Computed values

Calculations on the reaction Hf-O + NH3 → Hf-NH2 + H-O of one molecule with one Hf-O bond in HfSiO$_{4}$ in non-crystalline form (at one 2.07 Å bond picked as typical, with the attacked Hf bonded to 6 O, and the leaving O to 1 Si and 2 Hf at angles of 100° and 141° to the bond, in the product) with r2SCAN+rVV10 (remark: a learned potential made the glass; other bonds change too; the attacked bond doesn't fully break) yield a Bader charge of the attacked Hf of 2.67 e, a Bader charge of the leaving O of -1.40 e, a Bader charge of the molecule's N of -1.39 e and a Bader charge of the transferred H of 0.66 e.

With r2SCAN+rVV10, we obtain for the reaction Hf-O + HBr → Hf-Br + H-O of one molecule with one Hf-O bond in HfO$_{2}$ in non-crystalline form (at one 2.12 Å bond picked as typical, with the attacked Hf bonded to 6 O, and the leaving O to 4 Hf at angles of 89°, 102° and 137° to the bond, before the molecule comes) (remark: a learned potential made the glass) a Bader charge of the attacked Hf of 2.63 e and a Bader charge of the leaving O of -1.33 e.

Calculations on the reaction Hf-N + H2O → Hf-OH + H-N of one molecule with one Hf-N bond in Hf$_{2}$Si$_{2}$O$_{5}$N$_{2}$ in non-crystalline form (at one 2.01 Å bond picked for a low transition state, with the attacked Hf bonded to 3 O and 2 N, and the leaving N to 4 Hf at angles of 96°, 103° and 151° to the bond, at the transition state) with r2SCAN+rVV10 (remark: a learned potential made the glass; other bonds change too; the attacked bond doesn't fully break) yield a Bader charge of the attacked Hf of 2.46 e, a Bader charge of the leaving N of -1.73 e, a Bader charge of the molecule's O of -1.32 e and a Bader charge of the transferred H of 0.57 e.